First-principles data

Within r²SCAN, Ti-site S at the (131) twin boundary in the C54 phase of TiSi₂ (substituted atom: Ti, distance to boundary plane: 1.5 Å, area per solute: 0.73 nm², axis convention: a < b < c) (remark: not checked against measurements) is found to have an energy change on moving the solute from a substitutional site in bulk TiSi₂ to the segregation site of -0.25 eV.